Within detailed balance with unit sticking on optB88-vdW//rev-vdW-DF2, HCN on Ru(10-11) (remark: the same calculation in rev-vdW-DF2 missed its lab check on binding energies) is found to have a log10 of the thermal desorption rate constant k_des in s⁻¹ at 200 °C of -7.2, a log10 of the thermal desorption rate constant k_des in s⁻¹ at 300 °C of -3.0 and a log10 of the thermal desorption rate constant k_des in s⁻¹ at 400 °C of 0.0.
Within detailed balance with unit sticking on optB88-vdW//rev-vdW-DF2, CH3CCC(CH3)O* on Al-terminated RuAl(100) (remark: the same calculation in rev-vdW-DF2 missed its lab check on binding energies) is found to have a log10 of the thermal desorption rate constant k_des in s⁻¹ at 200 °C of -12.9, a log10 of the thermal desorption rate constant k_des in s⁻¹ at 300 °C of -7.3 and a log10 of the thermal desorption rate constant k_des in s⁻¹ at 400 °C of -3.4.
Within detailed balance with unit sticking on rev-vdW-DF2, Al(CH3)2F* on Al-terminated Al3Ta(110) (remark: this method missed its lab check on binding energies) is found to have a log10 of the thermal desorption rate constant k_des in s⁻¹ at 200 °C of 2.5, a log10 of the thermal desorption rate constant k_des in s⁻¹ at 300 °C of 5.2 and a log10 of the thermal desorption rate constant k_des in s⁻¹ at 400 °C of 7.1.
Al(CH3)2Br on Mo(321) was studied in detailed balance with unit sticking on rev-vdW-DF2 (remark: this method missed its lab check on binding energies; some starts fell apart, so it may be short-lived), where its log10 of the thermal desorption rate constant k_des in s⁻¹ at 200 °C equals -11.8, its log10 of the thermal desorption rate constant k_des in s⁻¹ at 300 °C equals -6.5 and its log10 of the thermal desorption rate constant k_des in s⁻¹ at 400 °C equals -2.9.
HF adsorbed on Si-terminated tetragonal WSi2(112) was studied in detailed balance with unit sticking on RPBE//rev-vdW-DF2 (remark: the same calculation in rev-vdW-DF2 missed its lab check on binding energies), where its log10 of the thermal desorption rate constant k_des in s⁻¹ at 200 °C equals 13.4, its log10 of the thermal desorption rate constant k_des in s⁻¹ at 300 °C equals 13.4 and its log10 of the thermal desorption rate constant k_des in s⁻¹ at 400 °C equals 13.4.
Within detailed balance with unit sticking on optB88-vdW//rev-vdW-DF2, NHNH on Rh(111) (remark: the same calculation in rev-vdW-DF2 missed its lab check on binding energies) is found to have a log10 of the thermal desorption rate constant k_des in s⁻¹ at 200 °C of -2.9, a log10 of the thermal desorption rate constant k_des in s⁻¹ at 300 °C of 0.5 and a log10 of the thermal desorption rate constant k_des in s⁻¹ at 400 °C of 2.9.
NiCp(NO) adsorbed on Ni(111) was studied in detailed balance with unit sticking on optB88-vdW//rev-vdW-DF2 (remark: the same calculation in rev-vdW-DF2 missed its lab check on binding energies), where its log10 of the thermal desorption rate constant k_des in s⁻¹ at 200 °C equals -6.1, its log10 of the thermal desorption rate constant k_des in s⁻¹ at 300 °C equals -2.0 and its log10 of the thermal desorption rate constant k_des in s⁻¹ at 400 °C equals 0.8.
Within detailed balance with unit sticking on RPBE//rev-vdW-DF2, PH3 on a tetragonal MoSi2(110) surface terminated by both Mo and Si atoms (remark: the same calculation in rev-vdW-DF2 missed its lab check on binding energies) is found to have a log10 of the thermal desorption rate constant k_des in s⁻¹ at 200 °C of 5.7, a log10 of the thermal desorption rate constant k_des in s⁻¹ at 300 °C of 7.4 and a log10 of the thermal desorption rate constant k_des in s⁻¹ at 400 °C of 8.5.
AlH2F adsorbed on the Al/Rh-terminated RhAl(110) surface was studied in detailed balance with unit sticking on RPBE//rev-vdW-DF2 (remark: the same calculation in rev-vdW-DF2 missed its lab check on binding energies), where its log10 of the thermal desorption rate constant k_des in s⁻¹ at 200 °C equals -11.1, its log10 of the thermal desorption rate constant k_des in s⁻¹ at 300 °C equals -6.4 and its log10 of the thermal desorption rate constant k_des in s⁻¹ at 400 °C equals -3.2.
AlHCl2 adsorbed on the Al/Ni-terminated NiAl(110) surface was studied in detailed balance with unit sticking on RPBE//rev-vdW-DF2 (remark: the same calculation in rev-vdW-DF2 missed its lab check on binding energies), where its log10 of the thermal desorption rate constant k_des in s⁻¹ at 200 °C equals 5.0, its log10 of the thermal desorption rate constant k_des in s⁻¹ at 300 °C equals 7.0 and its log10 of the thermal desorption rate constant k_des in s⁻¹ at 400 °C equals 8.3.
H2O on Si-terminated C54-TiSi2(111) was studied in detailed balance with unit sticking on rev-vdW-DF2 (remark: this method missed its lab check on binding energies), where its log10 of the thermal desorption rate constant k_des in s⁻¹ at 200 °C equals 12.4, its log10 of the thermal desorption rate constant k_des in s⁻¹ at 300 °C equals 12.8 and its log10 of the thermal desorption rate constant k_des in s⁻¹ at 400 °C equals 13.1.
Within detailed balance with unit sticking on r2SCAN+rVV10//rev-vdW-DF2, CH3NCCH2 adsorbate on Si-terminated RhSi(011) with the MnP structure (lattice axes b < a < c) (remark: the same calculation in rev-vdW-DF2 missed its lab check on binding energies) is found to have a log10 of the thermal desorption rate constant k_des in s⁻¹ at 200 °C of -7.4, a log10 of the thermal desorption rate constant k_des in s⁻¹ at 300 °C of -2.8 and a log10 of the thermal desorption rate constant k_des in s⁻¹ at 400 °C of 0.4.
SiCl3I on Ni-terminated δ-Ni2Si(100), axes b < a < c was studied in detailed balance with unit sticking on optB88-vdW//rev-vdW-DF2 (remark: the same calculation in rev-vdW-DF2 missed its lab check on binding energies), where its log10 of the thermal desorption rate constant k_des in s⁻¹ at 200 °C equals 3.4, its log10 of the thermal desorption rate constant k_des in s⁻¹ at 300 °C equals 5.7 and its log10 of the thermal desorption rate constant k_des in s⁻¹ at 400 °C equals 7.3.
Within detailed balance with unit sticking on r2SCAN+rVV10//rev-vdW-DF2, SiH3OC(CF3)(CHC(CF3)(O)) adsorbed on the Cu(111) surface (remark: the same calculation in rev-vdW-DF2 missed its lab check on binding energies) is found to have a log10 of the thermal desorption rate constant k_des in s⁻¹ at 200 °C of 2.9, a log10 of the thermal desorption rate constant k_des in s⁻¹ at 300 °C of 5.7 and a log10 of the thermal desorption rate constant k_des in s⁻¹ at 400 °C of 7.5.
CH3OH adsorbed on Al/Sc-terminated Al3Sc(111) was studied in detailed balance with unit sticking on RPBE//rev-vdW-DF2 (remark: the same calculation in rev-vdW-DF2 missed its lab check on binding energies), where its log10 of the thermal desorption rate constant k_des in s⁻¹ at 200 °C equals 12.0, its log10 of the thermal desorption rate constant k_des in s⁻¹ at 300 °C equals 12.5 and its log10 of the thermal desorption rate constant k_des in s⁻¹ at 400 °C equals 12.9.
AlCl on Ir(111) was studied in detailed balance with unit sticking on rev-vdW-DF2 (remark: this method missed its lab check on binding energies), where its log10 of the thermal desorption rate constant k_des in s⁻¹ at 200 °C equals -21.3, its log10 of the thermal desorption rate constant k_des in s⁻¹ at 300 °C equals -14.9 and its log10 of the thermal desorption rate constant k_des in s⁻¹ at 400 °C equals -10.4.